DFT (PBEsol) predicts that Y3AgZn2 (space group P-3m1) (remark: without LO-TO splitting) has a highest phonon wavenumber at q = 0 (without LO–TO splitting) of 154 cm-1.
rVV10 predicts that Zr3O4 (space group I4/mmm) has a DOS within ~0.2 eV of EF of 0.215 states/eV per atom.